{"compound": "CaLaMg4", "space_group": "#44", "system": "on the lattice of CaLaIn4", "method": "r2SCAN", "lowest ω_opt(Γ) (< 0 if imaginary) [1/cm]": 66.76}
{"compound": "Li3PSe3S", "space_group": "#8", "method": "evGW@r²SCAN", "calculated lowest direct band-gap energy E_dir [eV]": 4.301}
{"compound": "CsCdInBr2Cl4", "space_group": "C2", "method": "PBEsol", "effective mass of electrons [m0]": 0.61}
{"compound": "HgMnPd", "space_group": "P4/nmm", "method": "PBEsol", "remark": "not the ground state", "magnetization M [μB/atom]": 1.02}
{"compound": "Ga4N3As", "space_group": "#156", "system": "+3% biaxial strain in the (10-10) plane", "method": "r2SCAN", "c [Å]": 11.62, "density ρ [g/cc]": 5.733, "average nearest-neighbor distance [Å]": 2.032, "shortest bond length from Ga to its first coordination sphere [Å]": 1.969, "maximum first-shell Ga–neighbour separation r_max [Å]": 2.058, "perpendicular strain ε_⊥ along the (10-10) normal [%]": -1.985}
{"compound": "Mo", "space_group": "#229", "system": "+1.6% biaxial strain in the (111) plane", "method": "OFR2", "basal-plane ρλ [10⁻¹⁶ Ω m²]": 6.167, "ρλ figure of merit for c-axis transport [10⁻¹⁶ Ω m²]": 6.191, "average in-plane normal stress (+ tensile, − compressive) [GPa]": 6.725}
{"compound": "Co6In2CN", "space_group": "Fm-3m", "method": "LDA", "remark": "doubtful", "cell volume per atom [Å³/atom]": 10.5}
{"compound": "K6OTe2", "space_group": "Fm-3m", "method": "PBEsol", "lowest ω_opt(Γ) (< 0 if imaginary) [1/cm]": 36.02, "⟨ε_∞⟩": 4.301, "static refractive index n(0) averaged over directions": 2.074, "optical anisotropy Δn (n_e − n_o)": 0.000}
{"compound": "wurtzite SiGe", "space_group": "P63mc", "system": "at 2 GPa", "method": "rSCAN", "calculated VBM–CBM gap [eV]": 0.63, "measured": "Si0.5Ge0.5 (alloy, amorphous): optical gap 1.43 eV (film, hydrogenated a-Si,Ge:H, about 50 at.% Ge, magnetron sputtered, Tauc plot)"}
{"compound": "Pd2B", "space_group": "#12", "method": "HSE06", "remark": "doubtful: it includes the strain energy of another functional's geometry", "E_f [eV/atom]": -0.28}
{"compound": "TaZr3C2N2", "space_group": "Cmmm", "method": "optB88-vdW", "D(E) averaged from about 0.2 eV below to about 0.2 eV above E_F [states/eV per atom]": 0.297}
{"compound": "ZnHOF", "space_group": "Pmn21", "method": "PBEsol", "E_f [eV/atom]": -1.67}